First-principles data

crystal & system & theory & remark & Ti 2p3/2 core-level binding energy (CLBE, from the surface's pre-adsorption vacuum level, aligned to one measured peak) [eV] \\
\hline
TiO2(101) (anatase, clean surface) & surface Ti atom (bonded to 5 O, and to O of the adsorbate; 0.8 Å below the adsorbate-free surface's top heavy atom) beside adsorbed atomic O, coverage 0.86 per nm² & PBEsol ΔSCF on r2SCAN+rVV10 geometries & its calibration, in a metal, may not carry over; less sure for a transition metal in a compound & 462.84 \\